## triclinic CdSn$_3$O$_7$ [P-1, No. 2]
HSE06 results
calculated minimum direct band gap: 2.63 eV
calculated E$_g$ (with SOC): 2.49 eV

## CaYCuAs2 [P63mc]
HSE06 results
calculated minimum direct band gap: 1.45 eV
calculated E$_g$ (with SOC): 0.19 eV

## cubic Y$_4$Cd$_3$F$_{18}$ [I-43m, No. 217]
PBEsol results
calculated minimum direct band gap: 4.44 eV

## rhombohedral Li$_{13}$Zn$_4$N$_7$ [R-3m, No. 166]
HSE06 results
calculated minimum direct band gap: 1.97 eV

## rhombohedral TlLa$_3$O$_6$ [R-3, No. 148]
HSE06 results
calculated minimum direct band gap: 3.67 eV
calculated E$_g$ (with SOC): 3.65 eV

## phenacite-type Li$_2$WO$_4$
HSE06 results
calculated minimum direct band gap: 6.82 eV
calculated E$_g$ (with SOC): 6.74 eV
experimental value: optical gap 3.5 eV (indirect-transition Tauc fit, Kubelka-Munk Tauc plot)

## monoclinic ordered K$_{0.5}$Na$_{0.5}$GaTe$_2$ [C2/c, No. 15]
HSE06 results
calculated minimum direct band gap: 1.89 eV
calculated E$_g$ (with SOC): 1.67 eV

## orthorhombic Ga$_3$TcN$_4$ [Pmn2$_1$, No. 31]
HSE06 results
calculated minimum direct band gap: 1.24 eV
calculated E$_g$ (with SOC): 1.09 eV

## SrAg2GeS4 [Ama2]
HSE06+D3 results
calculated minimum direct band gap: 2.21 eV
calculated E$_g$ (with SOC): 2.09 eV
ρ$_{calc}$: 4.93 g cm⁻³
signed distance to the hull of all other phases (positive above): -29 meV per atom
experimental value: SrAg2GeS4 (tetragonal): band gap 1.73 eV; SrAg2GeS4 (tetragonal, I-42m): density 4.688 g/cm³ (calculated from X-ray cell)

## LiTlF4 [P63mc]
r2SCAN results
calculated minimum direct band gap: 3.63 eV
calculated E$_g$ (with SOC): 3.18 eV

## monoclinic Ru$_3$SeS$_5$ [P2$_1$, No. 4]
HSE06 results
calculated minimum direct band gap: 1.65 eV
calculated E$_g$ (with SOC): 1.54 eV

## CePbBa2O6 [P2_1/c, no. 14]
HSE06 results
calculated minimum direct band gap: 3.70 eV

## orthorhombic AcAlP$_2$ [Pnma, No. 62]
HSE06 results
calculated minimum direct band gap: 0.49 eV

## monoclinic LiAgZnGeS$_4$ [Pc, No. 7]
HSE06 results
calculated minimum direct band gap: 3.13 eV
calculated E$_g$ (with SOC): 3.13 eV
ρ$_{calc}$: 3.78 g cm⁻³
signed distance to the hull of all other phases (positive above): -5 meV per atom

## HfSiO4 [I41/amd]
HSE06 results
calculated minimum direct band gap: 7.68 eV
calculated E$_g$ (with SOC): 7.28 eV
experimental value: HfSiO4 (amorphous): band gap 6.0 eV

## monoclinic Ag$_2$HgGeSeS$_3$ [Cm, No. 8]
r2SCAN results
calculated minimum direct band gap: 0.41 eV

## tetragonal AcAl$_3$Te$_6$ [P4/ncc, No. 130]
HSE06 results
calculated minimum direct band gap: 2.06 eV
calculated E$_g$ (with SOC): 1.80 eV

## tetragonal NaBa$_2$Sr$_2$SiS$_4$ [P-4, No. 81]
HSE06 results
calculated minimum direct band gap: 2.05 eV
calculated E$_g$ (with SOC): 1.47 eV

## rhombohedral Na$_2$Ba$_5$Mg$_3$H$_{18}$ [R-3, No. 148]
r2SCAN results
calculated minimum direct band gap: 2.60 eV

## monoclinic Sc$_2$Ge$_3$Br$_{12}$ [Pm, No. 6]
HSE06 results
calculated minimum direct band gap: 3.20 eV
calculated E$_g$ (with SOC): 3.16 eV

## triclinic Sm$_3$Sc(HO$_2$)(SeO$_4$)$_4$(OH)$_3$·4H$_2$O [P1, No. 1]
HSE06 results
remark: 4f levels left out
calculated minimum direct band gap: 4.88 eV
calculated E$_g$ (with SOC): 4.80 eV

## Hf2V6O19 [I4/m]
HSE06 results
calculated minimum direct band gap: 2.99 eV
ρ$_{calc}$: 3.37 g cm⁻³
signed distance to the hull of all other phases (positive above): 69 meV per atom

## beta-Y$_2$Si$_2$O$_7$ [C2/m, No. 12]
HSE06 results
calculated minimum direct band gap: 6.62 eV
calculated E$_g$ (with SOC): 6.62 eV
ρ$_{calc}$: 4.01 g cm⁻³
signed distance to the hull of all other phases (positive above): -21 meV per atom
experimental value: density 4.02 g/cm³ (β, theoretical (X-ray) density)

## orthorhombic BaHfSeS$_2$ [Pnma, No. 62]
HSE06 results
calculated minimum direct band gap: 1.64 eV
calculated E$_g$ (with SOC): 1.56 eV

## rhombohedral LiZr$_6$BCl$_{12}$ [R-3, No. 148]
HSE06 results
calculated minimum direct band gap: 1.12 eV

## tetragonal Ba$_2$Sr$_2$O(O$_2$)$_3$ [P4/m, No. 83]
HSE06 results
calculated minimum direct band gap: 4.47 eV

## PbCd2O4 [Pbam]
HSE06 results
calculated minimum direct band gap: 1.27 eV

## rhombohedral BiOI [R-3m, No. 166]
r²SCAN+D4 results
calculated minimum direct band gap: 2.33 eV
experimental value: BiOI (P4/nmm): smallest direct gap 1.94 eV (298 K, optical absorption)

## triclinic BiNb$_3$O$_{10}$ [P-1, No. 2]
r²SCANh results
calculated minimum direct band gap: 2.84 eV
ρ$_{calc}$: 6.27 g cm⁻³
signed distance to the hull of all other phases (positive above): 100 meV per atom

## orthorhombic ordered RbCuTe$_{0.5}$S$_{0.5}$ [Pmma, No. 51]
HSE06+D3 results
calculated minimum direct band gap: 1.89 eV
calculated E$_g$ (with SOC): 1.72 eV
ρ$_{calc}$: 5.29 g cm⁻³

## Nb2TaRbO8 [Cmmm, no. 65]
HSE06 results
calculated minimum direct band gap: 3.38 eV

## cubic KNiBO$_3$ [P2$_1$3, No. 198]
r²SCAN+U results
calculated minimum direct band gap: 3.59 eV